Calculated properties

SrCu<sub>2</sub>Sb<sub>2</sub> (space group P4/nmm), +1% biaxial strain parallel to (001); r2SCAN; mean atomic volume 22.7 Å³/atom